Compound & Symmetry & System & Functional & Remark & Isotropic ¹¹⁹Sn hyperfine coupling constant A$_{iso}$ [MHz] & ¹¹⁹Sn dipolar hyperfine coupling T (A∥ = a$_{iso}$ + 2T) [MHz] \\
\hline
rutile SnO$_2$ & P4$_2$/mnm & aluminum-indium pair (Al$_{\mathrm{Sn}}$–In$_{\mathrm{Sn}}$), charge -1, spin 1/2, about Cs symmetry, nucleus: Sn with 6 O at 2.05 to 2.07 Å, 4.83 Å from the atom with the most spin & PBEsol on HSE06 geometries & the isotropic part lacks core polarization & 24.1 & 0.40 \\